compound  symmetry  system  theory  result
MgTiCuZn  F-43m  at 5 GPa  HSE06 hybrid DFT  lowest zone-center optical phonon frequency (negative if imaginary) 140.3 cm⁻¹
TaCoRh  #12  -  GGA-PBEsol  lowest zone-center optical phonon frequency (negative if imaginary) 106.9 cm⁻¹
Co3CuAl2  #99  +3% biaxial (001) strain at constant perpendicular cell length  r2SCAN meta-GGA  lowest zone-center optical phonon frequency (negative if imaginary) 126.8 cm⁻¹
MnAl  #221  +1.6% biaxial (110) strain at constant perpendicular cell length  HSE06 hybrid DFT  lowest zone-center optical phonon frequency (negative if imaginary) 260.8 cm⁻¹
HfZr4  Immm  +1% biaxial strain in the (010) plane  GGA-PBEsol  lowest zone-center optical phonon frequency (negative if imaginary) 75.51 cm⁻¹
Pt2AuMg3  #123  external pressure of 3 GPa  HSE06 hybrid DFT  lowest zone-center optical phonon frequency (negative if imaginary) 63.69 cm⁻¹
Zr6CB5  P4/mmm  -  SevenNet-l3i5 (machine-learned potential)  lowest zone-center optical phonon frequency (negative if imaginary) 61.28 cm⁻¹
Bi3SbS4Br4  #1  -  r2SCAN+D3(BJ)  lowest zone-center optical phonon frequency (negative if imaginary) 36.84 cm⁻¹
AgZnAsO4  #82  -  GGA-PBEsol  lowest zone-center optical phonon frequency (negative if imaginary) 45.00 cm⁻¹; average high-frequency dielectric constant 3.949; long-wavelength index of refraction (isotropic average) 1.987; signed birefringence (n_ε − n_ω) -0.096
SrGa2B2O7  #155  -  SevenNet-l3i5 (machine-learned potential)  lowest zone-center optical phonon frequency (negative if imaginary) -56.91 cm⁻¹
LaTiBiO6  P312  on the lattice of LaZrBiO6  SevenNet-l3i5 (machine-learned potential)  lowest zone-center optical phonon frequency (negative if imaginary) 41.10 cm⁻¹
V2ZrN  #65  -  r2SCAN meta-GGA  lowest zone-center optical phonon frequency (negative if imaginary) 154.1 cm⁻¹
NbIrCo  #194  external pressure of 8 GPa  GGA-PBEsol  lowest zone-center optical phonon frequency (negative if imaginary) 116.4 cm⁻¹
Ag2Ni3Sn2  #166  -  MACE-MPA-0 (machine-learned potential)  lowest zone-center optical phonon frequency (negative if imaginary) 61.11 cm⁻¹
K2CdPbO4  #10  -  DFT-LDA  lowest zone-center optical phonon frequency (negative if imaginary) 82.35 cm⁻¹
BaMn2P2  #164  -  PET-OMat-S (machine-learned potential)  lowest zone-center optical phonon frequency (negative if imaginary) 100.3 cm⁻¹
RbHS  #36  external pressure of 3 GPa  r2SCAN meta-GGA  lowest zone-center optical phonon frequency (negative if imaginary) 31.94 cm⁻¹; average high-frequency dielectric constant 3.125; long-wavelength index of refraction (isotropic average) 1.768
CuAu-ordered CuInS2  -  +3% biaxial (100) strain at constant perpendicular cell length  MACE-MPA-0 (machine-learned potential)  lowest zone-center optical phonon frequency (negative if imaginary) 65.89 cm⁻¹
InGa3P3As  #160  -1.5% biaxial (0001) strain at constant perpendicular cell length  GGA-PBEsol  lowest zone-center optical phonon frequency (negative if imaginary) 39.57 cm⁻¹
Cu2AlBSe4  #82  -  r2SCAN meta-GGA  lowest zone-center optical phonon frequency (negative if imaginary) 69.24 cm⁻¹
high-pressure orthorhombic FeP4  -  -  DFT-LDA  lowest zone-center optical phonon frequency (negative if imaginary) 181.6 cm⁻¹
V4GaGeC2  P-6m2  -  GGA-PBEsol  lowest zone-center optical phonon frequency (negative if imaginary) 105.0 cm⁻¹; e-ph resistivity at 300 K (I ∥ ab) 14.56 μΩ-cm; phonon contribution to the c-axis resistivity at 300 K 46.91 μΩ-cm; dimensionless electron–phonon coupling λ_el-ph 0.253; electronic MFP λ_e (T = 300 K) 7.346 nm
TiNb2N  #129  same cell size and shape as HfNb2N  HSE06 hybrid DFT  lowest zone-center optical phonon frequency (negative if imaginary) 80.24 cm⁻¹
Be4Te3Se  Amm2  +3% biaxial strain in the (010) plane, other dimensions held  GFN1-xTB (tight binding)  lowest zone-center optical phonon frequency (negative if imaginary) 49.63 cm⁻¹